First-principles data

| Formula | Space group | Functional | Result |
|---|---|---|---|
| monoclinic Y₄W₂Zn₃C₃ | C2/c | r2SCAN | main component Vzz of the EFG tensor at W 16.6 ×10²¹ V/m²; W-site field-gradient asymmetry parameter 0.10 |
| tetragonal Mn₂FeAuN | P4/mmm | r2SCAN | main component Vzz of the EFG tensor at N -0.96 ×10²¹ V/m²; N-site field-gradient asymmetry parameter 0.00; size of the N NMR quadrupolar coupling CQ 0.477 MHz; N NQR frequency ν_NQR (highest line) 0.358 MHz |
| Mn2NbV3O12 | Pm | r2SCAN+U | main component Vzz of the EFG tensor at Nb 8.32 ×10²¹ V/m²; Nb-site field-gradient asymmetry parameter 0.19; size of the Nb NMR quadrupolar coupling CQ 64.4 MHz; Nb NQR frequency ν_NQR (highest line) 10.7 MHz |
| orthorhombic MnNiAs | Pnma | r2SCAN | main component Vzz of the EFG tensor at Mn -1.74 ×10²¹ V/m²; Mn-site field-gradient asymmetry parameter 0.34; size of the Mn NMR quadrupolar coupling CQ 13.9 MHz; Mn NQR frequency ν_NQR (highest line) 4.07 MHz; main component Vzz of the EFG tensor at Ni 1.36 ×10²¹ V/m²; Ni-site field-gradient asymmetry parameter 0.08 |